When Be4FeSn (space group F-43m) is calculated with PBEsol, the shear modulus (Hill average) is 99.77 GPa, the Young's modulus (Hill average) is 246.3 GPa, the elastic constant C11 is 311.3 GPa, the elastic constant C12 is 76.08 GPa and the elastic constant C44 is 89.38 GPa.
When PbGe₂Te₃ (space group #11) is calculated with PET-OMat-S (machine-learned potential), the shear modulus (Hill average) is 9.63 GPa, the Young's modulus (Hill average) is 24.68 GPa, the Poisson's ratio (Hill average) is 0.281, the longitudinal speed of sound in a polycrystal is 2.214 km/s, the transverse speed of sound in a polycrystal is 1.222 km/s and the elastic Debye temperature is 128.3 K.